Computed values

formula  system  method  remark  result
amorphous organosilicate dielectric (SiCOH) averaging 0.33 methyl groups per silicon atom (simulated as Si<sub>30</sub>C<sub>10</sub>O<sub>55</sub>H<sub>30</sub>)  one H2O molecule  PBE0-D3(BJ) on r2SCAN+rVV10 geometries  not checked against measurements; the glass is a bond-switching model; in some cells one of the path's saddles is unconfirmed, so the barrier may be too low, or a lower path may be missing  median of E<sub>TS</sub> − E<sub>gas</sub> for permeation over 5 cells (TS: highest point of the easiest path through the glass, gas: free-gas reference state) 0.06 eV; median diffusion activation energy E<sub>D</sub> (5 cells, maximum along the most favourable pathway through the glass, measured from the most stable site) 0.55 eV
a-C:H with 36 at.% H (modeled as C<sub>96</sub>H<sub>54</sub>)  one CO molecule  PBE0-D3(BJ) on r2SCAN+rVV10 geometries  not checked against measurements; the glass is a bond-switching model; for the intact gas, which may also react with the glass; in some cells a lower path may be missing  median of E<sub>TS</sub> − E<sub>gas</sub> for permeation over 5 cells (TS: highest point of the easiest path through the glass, gas: free-gas reference state) 1.64 eV; median diffusion activation energy E<sub>D</sub> (5 cells, maximum along the most favourable pathway through the glass, measured from the most stable site) 1.52 eV
a-SiN:H with 20 at.% H (Si<sub>44</sub>N<sub>62</sub>H<sub>26</sub> model)  one CO molecule, at one cell's bottleneck, in a ring of 6 Si and 6 N atoms, centred 0.84 Å from the nearest atom of the undisturbed glass, closest contact C to H 1.89 Å  r2SCAN+rVV10  not checked against measurements; the glass is a bond-switching model; for the intact gas, which may also react with the glass  permeation barrier (highest point on the lowest-barrier path through the glass, relative to the free gas) 3.43 eV; diffusion barrier (highest point on the lowest-barrier path through the glass, relative to the lowest-energy site) 3.84 eV; zero-point energy correction to the permeation barrier 0.07 eV
a-Si:H with 10 at.% H (H<sub>12</sub>Si<sub>108</sub> model)  one Ne atom, at one cell's bottleneck, in a ring of 11 Si atoms, centred 1.47 Å from the nearest atom of the undisturbed glass, closest contact Ne to H 2.11 Å  PBE0-D3(BJ) on r2SCAN+rVV10 geometries  not checked against measurements; a learned potential made the glass; the top is approximate, as no saddle converged  permeation barrier (highest point on the lowest-barrier path through the glass, relative to the free gas) 1.43 eV; diffusion barrier (highest point on the lowest-barrier path through the glass, relative to the lowest-energy site) 1.26 eV
amorphous phase of TiSi<sub>2</sub>O<sub>6</sub>  one H2 molecule  r2SCAN on r2SCAN+rVV10 geometries  not checked against measurements; a learned potential made the glass  median of E<sub>TS</sub> − E<sub>gas</sub> for permeation over 5 cells (TS: highest point of the easiest path through the glass, gas: free-gas reference state) 0.44 eV
SiCO glass without hydrogen (carbon content 9 at.%, represented by Si<sub>42</sub>C<sub>10</sub>O<sub>64</sub>)  one Kr atom, at one cell's bottleneck, in a ring of 6 Si, 1 C and 5 O atoms, centred 1.8 Å from the nearest atom of the undisturbed glass, closest contact Kr to O 2.51 Å  r2SCAN on r2SCAN+rVV10 geometries  not checked against measurements; the glass is a bond-switching model  permeation barrier (highest point on the lowest-barrier path through the glass, relative to the free gas) 4.46 eV; diffusion barrier (highest point on the lowest-barrier path through the glass, relative to the lowest-energy site) 4.56 eV
amorphous phase of Si<sub>2</sub>N<sub>2</sub>O  one H2O molecule, at one cell's bottleneck, in a ring of 6 Si, 3 N and 3 O atoms, centred 1.4 Å from the nearest atom of the undisturbed glass, closest contact H to O 1.47 Å  PBE0-D3(BJ) on r2SCAN+rVV10 geometries  not checked against measurements; a learned potential made the glass; for the intact gas, which may also react with the glass  permeation barrier (highest point on the lowest-barrier path through the glass, relative to the free gas) 4.28 eV; diffusion barrier (highest point on the lowest-barrier path through the glass, relative to the lowest-energy site) 4.83 eV
amorphous phase of SiO<sub>2</sub>  one Xe atom, at one cell's bottleneck, in a ring of 7 Si and 7 O atoms, centred 2.19 Å from the nearest atom of the undisturbed glass, closest contact Xe to O 2.71 Å  r2SCAN on r2SCAN+rVV10 geometries  not checked against measurements; a learned potential made the glass  permeation barrier (highest point on the lowest-barrier path through the glass, relative to the free gas) 3.06 eV; diffusion barrier (highest point on the lowest-barrier path through the glass, relative to the lowest-energy site) 2.72 eV
fluorinated silicate glass (SiOF) containing 7 at.% F (Si<sub>36</sub>F<sub>8</sub>O<sub>68</sub> cell)  one Cl2 molecule  r2SCAN+rVV10  not checked against measurements; the glass is a bond-switching model  median of E<sub>TS</sub> − E<sub>gas</sub> for permeation over 5 cells (TS: highest point of the easiest path through the glass, gas: free-gas reference state) 0.90 eV; gas permeation activation barrier with zero-point vibrational energy (free gas to the highest point on the easiest path through the amorphous matrix, median for 5 cells) 0.94 eV; median diffusion activation energy E<sub>D</sub> (5 cells, maximum along the most favourable pathway through the glass, measured from the most stable site) 1.39 eV; diffusion barrier including zero-point energy, from the lowest-energy site to the top of the easiest path through the glass (median over 5 cells) 1.41 eV
amorphous organosilicate dielectric (SiCOH) with a CH<sub>2</sub> bridge fraction of 0.25 (model composition Si<sub>32</sub>C<sub>16</sub>O<sub>48</sub>H<sub>32</sub>)  one Xe atom, at one cell's bottleneck, in a ring of 12 Si, 3 C and 9 O atoms, centred 1.57 Å from the nearest atom of the undisturbed glass, closest contact Xe to H 2.62 Å  r2SCAN on r2SCAN+rVV10 geometries  not checked against measurements; the glass is a bond-switching model  permeation barrier (highest point on the lowest-barrier path through the glass, relative to the free gas) 1.21 eV; diffusion barrier (highest point on the lowest-barrier path through the glass, relative to the lowest-energy site) 1.33 eV
hydrogenated amorphous silicon-carbon alloy (a-SiC:H) with 42 at.% H (model composition Si<sub>40</sub>C<sub>44</sub>H<sub>60</sub>)  one NH3 molecule, at one cell's bottleneck, centred 1.47 Å from the nearest atom of the undisturbed glass, closest contact H to H 1.69 Å  r2SCAN+rVV10  not checked against measurements; the glass is a bond-switching model; a lower path may be missing  permeation barrier (highest point on the lowest-barrier path through the glass, relative to the free gas) 0.88 eV; diffusion barrier (highest point on the lowest-barrier path through the glass, relative to the lowest-energy site) 1.29 eV; zero-point energy correction to the permeation barrier 0.10 eV
amorphous Al2O3  one H2 molecule, at one cell's bottleneck, in a ring of 4 Al and 4 O atoms, centred 1.88 Å from the nearest atom of the undisturbed glass, closest contact H to O 1.99 Å  rev-vdW-DF2 on r2SCAN+rVV10 geometries  not checked against measurements; a learned potential made the glass  permeation barrier (highest point on the lowest-barrier path through the glass, relative to the free gas) 2.06 eV; diffusion barrier (highest point on the lowest-barrier path through the glass, relative to the lowest-energy site) 1.85 eV